Simulation summary

SnCd3S4 [P4/mmm]
functional: LDA
E_form: -0.65 eV atom⁻¹

LaFeTe3 [Pm-3m]
functional: LDA
remark: doubtful
E_form: -0.46 eV atom⁻¹

TaZrCu [I4mm]
functional: MACE-MPA-0 (machine-learned potential)
E_form: 0.03 eV atom⁻¹

TaRu [R-3m]
functional: SevenNet-0 (machine-learned potential)
E_form: -0.13 eV atom⁻¹